Calculated properties

Sr2CoPtO6, (100)-cut slab, with a thickness of about 8 Å | HSE06 | density of states within about 0.2 eV of the Fermi level 0.085 states/eV per atom | spin polarisation near the Fermi level 99.98 % | largest spin moment on one atom 2.518 μB
UBiTe (space group P4/nmm), neutral U_{Bi}, relative to the pure elements, supercell of 24 atoms | PBEsol | defect formation energy 1.10 eV
YSc4 (space group I4/m) | PET-OMAD-S (machine-learned potential) | volume 24.9 Å³/atom
Ti4Co3 (space group P63/m), (0001) surface, 6.3 Å film | vdW-DF-cx | theoretical band gap 0.00 eV
Mo4SSe2Te5 (space group P3m1), neutral V_{Se} (site 2 of 2), 36-site supercell | LDA | theoretical gap between filled and empty levels 0.000 eV
KMnSbI6 (space group P312) | LDA | largest spin moment on one atom 4.726 μB
delafossite PtCoO2, Cu_{Pt}, site fraction 1/7 | HSE06 (remark: doubtful: it includes the strain energy of another functional's geometry) | substitution energy 0.32 eV
Co2PdNi2 (space group R-3m) | LDA | theoretical band gap 0.00 eV
HfZr7N8 (space group P-6m2), C_{N} (site 2 of 4), dopant: C, 4.17% | r2SCAN+SOC | density of states within about 0.4 eV of the Fermi level 0.255 states/eV per atom
Mg3ZnSi2O8 (space group P-3m1), Ga_{Si}, site fraction 1/6 | mTASK | net spin moment of the cell 0.999 μB | largest spin moment on one atom 0.139 μB
MgHfIr2 (space group P4/mmm), (110) surface, 6.8 Å film | PET-MAD-S 1.6 (machine-learned potential) | surface energy 2.16 J/m2
Nb3Mo2CrC4N2 (space group C2/m) | PET-OMat-S (machine-learned potential) (remark: not the ground state) | shear modulus (Hill average) 147.3 GPa | Young's modulus (Hill average) 372.1 GPa | highest zone-centre vibration of the computed cell 666.8 cm⁻¹ | energy of mixing from Nb3Mo2CrN6 and Nb3Mo2CrC6 in the C2/m structure -10.89 meV/atom | Poisson's ratio (Hill average) 0.263 | longitudinal speed of sound in a polycrystal 7.733 km/s
CaMg6Y2 (space group P-31m), neutral Ca vacancy, 54-atom cell, from the pure elements | HSE06 (remark: doubtful: it includes the strain energy of another functional's geometry) | defect formation energy 1.18 eV
YRhAu2 (space group P4/mmm), neutral V_{Rh}, relative to the pure elements, supercell of 32 atoms | PET-MAD-S 1.6 (machine-learned potential) | defect formation energy 1.04 eV
MgHfAs (space group Fmmm) | optB88-vdW | density of states within about 0.4 eV of the Fermi level 0.407 states/eV per atom
SrRuFeGe2 (space group I-4m2), Ga substituting for Ge, 25% Ga | PBEsol+DMFT | largest lasting moment of a d shell in the paramagnet 1.641 μB | largest instantaneous moment of a d shell 2.232 μB
MgCu2GeTe4 (space group I-42m), Cd_{Cu}, site fraction 1/8 | AM05+U | theoretical widest gap near the Fermi level 0.467 eV | theoretical gap between filled and empty levels 0.000 eV
Ba2AgZn3Sb4 (space group C222), Ge_{Sb} (site 1 of 3), site fraction 1/12 | optB88-vdW (remark: doubtful: it includes the strain energy of another functional's geometry) | substitution energy 0.10 eV
NiIn2 (space group Fddd), (010) facet, 7.0 Å thin film | PBEsol | surface energy 0.95 J/m2
In2Ga2P3As (space group P3m1), (11-20) surface, 4.0 Å film | PBEsol | electron affinity 3.78 eV
SbSeCl (space group P21/m), atomically thin sheet, number of layers: 3 | PBEsol+D3(BJ) | mean electron mass 0.24 m_e
Sr2IrNiO6 (space group I4/m), (100) facet, 5.5 Å thin film | LDA | work function 4.84 eV
Hf2SnN4 (space group Cmcm) | HSE06 | energy of formation -0.97 eV/atom
Mn4AuC2As (space group P-6m2), neutral V_{C}, relative to the pure elements, supercell of 32 atoms | r2SCAN | defect formation energy 0.48 eV